DFT results

a-SiO2 (4.1 OH/nm²), bis(ethylbenzene)molybdenum adsorbed on a full inhibitor layer of acetic acid (bound by AcOH + OH* → C2H3O2* + H2O; 3.4 per nm²), surface cell area 1.45 nm² by transition-state theory on r2SCAN+rVV10 (remark: not checked against measurements; one patch of a glass that a learned potential made; the slab has a lower form; with estimated vibrations) → Arrhenius activation energy for molecular desorption (250 °C) 0.59 eV, log10 of the pre-exponential factor for molecular desorption in s⁻¹ at 250 °C 18.4, lg(k_des/s⁻¹), molecular desorption, T = 150 °C 11.4, lg(k_des/s⁻¹), molecular desorption, T = 250 °C 12.7
amorphous Ta2O5 with 4.7 OH per nm², bis(ethylcyclopentadienyl)ruthenium adsorbed on a full inhibitor layer of (dimethylamino)trimethylsilane (bound by SiMe3(NMe2) + H* → SiC3H9* + C2H7N; 3.9 per nm²), 1.27 nm² cell by transition-state theory on rev-vdW-DF2//r2SCAN+rVV10 (remark: not checked against measurements; crowded by its periodic images; one patch of a glass that a learned potential made; the slab has a lower form; with estimated vibrations) → Arrhenius activation energy for molecular desorption (250 °C) 0.64 eV, lg(k_des/s⁻¹), molecular desorption, T = 150 °C 10.6, lg(k_des/s⁻¹), molecular desorption, T = 250 °C 12.1, lg(k_des/s⁻¹), molecular desorption, T = 350 °C 13.1
a-Al2O3 (7.2 OH/nm²), bis(ethylcyclopentadienyl)ruthenium adsorbed on a full inhibitor layer of (dimethylamino)trimethylsilane (bound by SiMe3(NMe2) + H* → SiC3H9* + C2H7N; 2.7 per nm²), surface cell area 1.11 nm² by transition-state theory on rev-vdW-DF2//r2SCAN+rVV10 (remark: not checked against measurements; one patch of a glass that a learned potential made; the slab has a lower form; with estimated vibrations) → Arrhenius activation energy for molecular desorption (250 °C) 0.60 eV, lg(k_des/s⁻¹), molecular desorption, T = 150 °C 11.1, lg(k_des/s⁻¹), molecular desorption, T = 250 °C 12.5
amorphous Si3N4 film surface with NH2 and NH site densities of 4.3 and 4.3 nm⁻², respectively, (cyclopentadienyl)tris(dimethylamido)hafnium adsorbed on a full inhibitor layer of butyltrihydroxysilane (bound by Si(nBu)(OH)3 + NH2* → SiC4H11O3* + NH3; 3.4 per nm²), less one molecule per cell,, surface cell area 1.16 nm² by transition-state theory on ωB97M-V//r2SCAN+rVV10 (remark: not checked against measurements; one patch of a glass that a learned potential made; the reference layer relaxed to a lower form; the slab has a lower form; with estimated vibrations) → Arrhenius activation energy for molecular desorption (250 °C) 1.11 eV, lg(k_des/s⁻¹), molecular desorption, T = 150 °C 5.8, lg(k_des/s⁻¹), molecular desorption, T = 250 °C 8.4, lg(k_des/s⁻¹), molecular desorption, T = 350 °C 10.1